DFT results

compound, space group, case, method, remark, result
RbNaZnF6, "P312, trigonal", -, HSE06 hybrid DFT, "doubtful: a missing or small moment may come from starting with too little spin, or none; without LO-TO splitting", top zone-centre optical mode 474 cm^-1
HgZnSe2, Pmc21, -, DFT (PBEsol), -, compression modulus 56 GPa
NaRhS2, "P-3m1, trigonal", "ε_[11-20] = +1%, uniaxial", r2SCAN meta-GGA, -, total (electronic + ionic) dielectric constant 12.0
Al4InP4Sb, "I-4, tetragonal", -, DFT (PBEsol), -, enthalpy of formation -0.40 eV/atom
Sc2Ru3Sn, Cmmm, -, HSE06 hybrid DFT, without LO-TO splitting, top zone-centre optical mode 274 cm^-1
Zr2Nb2CN, P2/m, on the lattice of Zr2Mo2CN, SG4, -, density of states within about 0.2 eV of the Fermi energy 0.600 states/eV per atom
B2 RhIn, -, +1.6% equibiaxial strain in (110), OFR2, -, theoretical Eg 0.00 eV
Hf2NbCN, R3m, -, HSE06 hybrid DFT, -, density of states within about 0.2 eV of the Fermi energy 0.178 states/eV per atom